Simulation summary

1. Ru(acac)(CO)2 adsorbed on Ru(10-15), acac: acetylacetonate: rev-vdW-DF2 (remark: some starts fell apart, so it may be short-lived) minimum Ru-Ru bond length between adsorbate and surface 2.66 Å, shortest C-Ru distance (adsorbate C, surface Ru) 2.07 Å, shortest O-Ru distance (adsorbate O, surface Ru) 1.96 Å, longest carbon-carbon bond length in the adsorbate 1.51 Å, r_max(C–O), adsorbate-internal bonds 1.35 Å, ruthenium–oxygen bond length in the adsorbate 2.17 Å